Calculated properties

Q: What does GGA-PBE give for the cesium barium lead bromide Cs8BaPbBr12 [R-3, rhombohedral]?
A: The highest Gamma-point phonon wavenumber of the calculated cell is 119.4 cm⁻¹, the excess enthalpy over a mechanical mixture of R-3c Cs4PbBr6 and R-3c Cs4BaBr6 is 0.159 meV per atom, the shear modulus (VRH average) is 4.94 GPa, the VRH-averaged elastic modulus E is 12.66 GPa, the ν_VRH is 0.282 and the speed of sound (longitudinal, polycrystalline) is 2.059 km s⁻¹.

Task: estimate the GGA-PBEsol result for ordered PbSe0.75S0.25 [Pm-3m, cubic].
Answer: highest Gamma-point phonon wavenumber of the calculated cell 95.29 cm⁻¹ and excess enthalpy over a mechanical mixture of Fm-3m PbS and Fm-3m PbSe 9.377 meV per atom

Q: What does r2SCAN meta-GGA give for ScGaAs2 [P3m1]?
A: The highest Gamma-point phonon wavenumber of the calculated cell is 281.8 cm⁻¹.

Task: estimate the PET-OMat-S (machine-learned potential) result for AlIn3N4 [P-43m].
Answer: highest Gamma-point phonon wavenumber of the calculated cell 618.3 cm⁻¹ and excess enthalpy over a mechanical mixture of F-43m AlN and F-43m InN 37.23 meV per atom

Task: estimate the GGA-PBEsol result for beta-Ge3N4 [P63/m, hexagonal].
Answer: highest Gamma-point phonon wavenumber of the calculated cell 890.2 cm⁻¹

Task: estimate the DFT-LDA result for zinc-blende GaSb [F-43m].
Answer: highest Gamma-point phonon wavenumber of the calculated cell 229.4 cm⁻¹

Task: estimate the r2SCAN meta-GGA result for In2AsP [P-4m2].
Answer: highest Gamma-point phonon wavenumber of the calculated cell 308.6 cm⁻¹ and excess enthalpy over a mechanical mixture of F-43m InAs and F-43m InP 5.529 meV per atom

Task: estimate the GGA-PBEsol result for BaPbLaPO6 [F-43m, cubic].
Answer: highest Gamma-point phonon wavenumber of the calculated cell 779.1 cm⁻¹

Q: What does PET-OMat-S (machine-learned potential) give for B2NAs [P3m1, trigonal]?
A: The highest Gamma-point phonon wavenumber of the calculated cell is 889.1 cm⁻¹.

Task: estimate the GGA-PBEsol result for InAl3AsP3 [Cm].
Answer: highest Gamma-point phonon wavenumber of the calculated cell 435.2 cm⁻¹ and excess enthalpy over a mechanical mixture of I-42m InAl3P4 and I-42m InAl3As4 3.010 meV per atom

Task: estimate the PW91 result for a freestanding sheet of Al2Cl5F.
Answer: highest Gamma-point phonon wavenumber of the calculated cell 531.8 cm⁻¹

Q: What does DFT-LDA give for the barium strontium bismuth antimonide BaSr3BiSb [Imm2, orthorhombic]?
A: The highest Gamma-point phonon wavenumber of the calculated cell is 125.9 cm⁻¹ and the excess enthalpy over a mechanical mixture of I4mm Ba4BiSb and I4mm Sr4BiSb is 29.49 meV per atom.